Cl at the [001] Σ13 (510) symmetric tilt grain boundary in fcc Cu, areal solute density 1/0.98 nm⁻² | PBEsol (remark: only its sign in r2SCAN was checked against measurements) | Rice-Wang change in the work of separation per solute atom (negative if embrittling) (solute left where the cleavage finds it) -2.64 eV
N at the Σ13 (431)[-111] STGB in bcc Mo, areal solute density 1/1.01 nm⁻² | RPBE (remark: only its sign in r2SCAN was checked against measurements) | Rice-Wang change in the work of separation per solute atom (negative if embrittling) (solute at its most stable site on either fracture surface) -1.06 eV